Simulation summary

TaCs2F2Br4(110) surface (space group C2/m), film thickness 18.3 Å | DFT-PBEsol | E_surf 0.06 J m⁻²
SnAg2Au (space group P4/mmm), v_Ag^{0} defect, pure-element reservoirs, 32-atom supercell | DFT-PBEsol | E_f 0.37 eV
Ir4MgSr2Sb3 (space group P-4m2) | DFT (r2SCAN) | lattice parameter along the a axis 4.376 angstrom | length of lattice vector c 11.19 angstrom
Al4PSb3 (space group Cm) | PET-OMat-S (machine-learned potential) | cell volume per atom 27.7 Å3/atom